DFT results

compound; space group; functional; result
NaAgPuS3; P2_1/m; r2SCAN meta-GGA; ΔHf -1.32 eV atom⁻¹
ZrAu6Al; C2/m; r2SCAN meta-GGA; "CIE 1976 lightness 81; a* value 2; b* value 2; CIELAB chroma 3"
BaLaAg2; P4/mmm; r2SCAN meta-GGA; "EFG tensor eigenvalue Vzz for Ba -6.57 ×10²¹ V/m²; EFG asymmetry parameter η at the Ba site 0.00; absolute value of the nuclear quadrupole coupling constant of barium 37.5 MHz; highest zero-field quadrupole resonance frequency of the Ba nuclei 18.7 MHz; EFG tensor eigenvalue Vzz for La 5.05 ×10²¹ V/m²; EFG asymmetry parameter η at the La site 0.00"
Mg6PdAu; I4/mmm; r2SCAN meta-GGA; maximum ρλ over the transport axes 14.3 ×10⁻¹⁶ Ω m²
CrP4; Cc; r2SCAN meta-GGA; average volume per atom 15.7 Å^3/atom
Li2RaP2; I4/mmm; HSE06 hybrid DFT; calculated energy band gap 0.93 eV
Sc2Co5ZnB2; P4/mbm; r2SCAN meta-GGA; "free-carrier plasma frequency 2.17 eV; r.m.s. Fermi speed 2.56 ×10⁵ m/s; bulk resistivity × electron mean free path 27.9 ×10⁻¹⁶ Ω m²; smallest principal plasma frequency 1.82 eV; maximum Drude plasma frequency 2.74 eV; best-axis ρλ 17.7 ×10⁻¹⁶ Ω m²"
CuBr2·4H2O; P2_1/c; r2SCAN+rVV10; "stiffness coefficient c11 34.0 GPa; stiffness coefficient c12 16.8 GPa; stiffness coefficient c13 16.9 GPa; stiffness coefficient c22 40.2 GPa; stiffness coefficient c23 15.5 GPa; stiffness coefficient c33 33.4 GPa"
RbLiSO4; P21/c; r2SCAN meta-GGA; "mean net atomic charge of Rb from Bader analysis 0.90 e; mean net atomic charge of Li from Bader analysis 0.91 e; mean net atomic charge of S from Bader analysis 4.09 e; mean net atomic charge of O from Bader analysis -1.47 e"
NiPd2; Pnma; r2SCAN meta-GGA; "maximum ρλ over the transport axes 13.2 ×10⁻¹⁶ Ω m²; current spin polarization 60 %"
Ag6Te2Se; C2/c; r2SCAN+rVV10; "Se 4p orbital occupancy per atom 4.8; normalized first moment of the occupied Se 4p projected density of states about EF -3.15 eV"
Y2HfZrN4; P2/m; r2SCAN meta-GGA; "stiffness coefficient c11 424 GPa; stiffness coefficient c12 108 GPa; stiffness coefficient c13 122 GPa; stiffness coefficient c22 426 GPa; stiffness coefficient c23 122 GPa; stiffness coefficient c33 422 GPa"